CrTi2Te6 (C2/m, #12) / r2SCAN+rVV10 / number of 3d electrons per chromium atom in filled states: 4.9 / occupied Cr 3d band center relative to the Fermi level: -2.04 eV / number of 3d electrons per titanium atom in filled states: 2.8 / occupied Ti 3d band center relative to the Fermi level: -2.26 eV / number of 5s electrons per tellurium atom in filled states: 1.8 / occupied Te 5s band center relative to the Fermi level: -11.04 eV
RaSi6ON8 (Imm2, #44) / r2SCAN shifted to the HSE06 gap / direct absorption onset at α = 1 μm⁻¹: 5.97 eV / theoretical offset of the absorption onset above the band gap: 0.29 eV / direct absorption onset at α = 10 μm⁻¹: 6.24 eV / absorption coefficient at 589 nm from direct transitions: 0.00 per μm / ideal solar cell efficiency for a 0.5 μm thick absorber with direct absorption only: 0.0 %
CaFeIr (Imma, #74) / r2SCAN meta-GGA / volume per atom: 17.4 A^3/atom
Rb3K2AgF6 (C2/m, #12) / r2SCAN meta-GGA / ⟨V_Bader⟩(Rb): 25.0 Å³ / ⟨V_Bader⟩(K): 19.2 Å³ / ⟨V_Bader⟩(Ag): 21.7 Å³ / ⟨V_Bader⟩(F): 16.7 Å³
Ti4CoNi (P4/mmm, #123) / r2SCAN meta-GGA / imaginary part of the interband dielectric function at 3 eV: 16 / imaginary part of the interband dielectric function at 5 eV: 9.5
Ba2Mo2N5 (C2/m, #12) / r2SCAN meta-GGA / unsigned quadrupole coupling constant (QCC) of Mo: 7.06 MHz / Mo NQR frequency ν_NQR (highest line): 2.07 MHz
Sr2Pd4CuSb3 (P-4m2) / r2SCAN meta-GGA / number of 5p electrons per antimony atom in filled states: 3.8 / occupied Sb 5p band center relative to the Fermi level: -3.22 eV
ordered TiTa0.5Nb0.5 (P4/mmm, #123) / r2SCAN meta-GGA / L* (CIELAB colour): 73 / redness (a*): 8 / b* (CIELAB color): -3 / CIE 1976 a,b chroma: 9
Tc3P (I-42m, #121) / r2SCAN meta-GGA / ⟨V_Bader⟩(Tc): 13.8 Å³ / ⟨V_Bader⟩(P): 12.9 Å³
Ag2ScInSe4 (I-4, #82) / r2SCAN+rVV10 shifted to the HSE06 gap / long-wavelength refractive index: 2.56 / ε_∞: 6.57 / index of refraction n for 589 nm light: 2.88 / long-wavelength birefringence: 0.005 / birefringence (λ = 589 nm): 0.056 / direct absorption onset at α = 1 μm⁻¹: 2.29 eV
C15 LuCo2 / r2SCAN meta-GGA / spectral reflectance R(λ) at 450 nm: 58 % / spectral reflectance R(λ) at 550 nm: 60 % / spectral reflectance R(λ) at 633 nm: 57 % / spectral reflectance R(λ) at 650 nm: 57 %
La2Pd6Al (R-3m, #166) / r2SCAN meta-GGA / ⟨V_Bader⟩(La): 20.2 Å³ / ⟨V_Bader⟩(Pd): 20.7 Å³ / ⟨V_Bader⟩(Al): 7.0 Å³
RbU(BO3)2 (R-3) / HSE06 hybrid DFT / size of the largest magnetic moment inside any uranium atomic sphere: 0.89 Bohr magnetons
RaMgF4 (Cmc21, #36) / HSE06 hybrid DFT / theoretical direct band gap: 8.84 eV / theoretical band gap with SOC: 8.68 eV / theoretical direct gap E_g,dir with spin-orbit coupling included: 8.68 eV
Pa2AsN2 (P-3m1, #164) / r2SCAN meta-GGA / unscreened Drude plasma frequency ħω_p: 1.05 eV / smallest eigenvalue of the unscreened plasma frequency tensor: 0.81 eV / energy of the lowest-lying plasmon: 14.72 eV / absorptance averaged over the solar spectrum in the opaque limit: 62 % / luminous transmittance of a 10 nm thick film: 26 % / spectral width of the hyperbolic regime: 0.00 eV
C11H7O3Re (P-1, #2) / r2SCAN+rVV10 / hole mass 5° off [01−1]: 2.8 mₑ / hole mass 27° off [011]: 11 mₑ